According to r²SCAN, the (110) surface of La4Cu (I4/m) has an E_surf of 0.77 J m⁻².